Simulation summary

According to DFT-HSE06, Sr3Ga2HfO8 (No. 164) has a theoretical band gap E_g of 5.1 eV. At the DFT-HSE06 level, NASICON-type RbHf2(PO4)3 shows a theoretical band gap E_g of 7.1 eV. At the DFT-HSE06 level, Ca4Mg4O(PO4)4F3 (No. 5) shows a theoretical band gap E_g of 3.5 eV. At the DFT-HSE06 level, InGa2UCl8 (No. 10) shows a theoretical band gap E_g of 1.6 eV. According to DFT-HSE06, BaV6Se8 (No. 148) has a theoretical band gap E_g of 0.3 eV. At the DFT-HSE06 level, Ta3VSe6 (P6322) shows a theoretical band gap E_g of 0.0 eV. According to DFT-HSE06, HgBrCl (No. 11) has a theoretical band gap E_g of 3.4 eV. At the DFT-r2SCAN level, PtGaO2 (No. 166) shows a theoretical band gap E_g of 0.0 eV.